First-principles data

According to r2SCAN+rVV10, non-polar orthorhombic (Pbcn) HfO2 with La on 12.5% of the cation sites and compensating vacancies on 3.12% of the O sites (clamped to the polar phase's (001) plane at -2% biaxial strain, in its own lowest orientation, one quasi-random Hf28La4O62 cell) has a mean Bader charge on La atoms of 2.15 e, a mean Bader charge on Hf atoms of 2.72 e and a mean Bader charge on O atoms of -1.36 e.